## CuMo₃ in P2/m
r2SCAN results
avg. NN distance at the Cu site (14 neighbors): 2.852 Å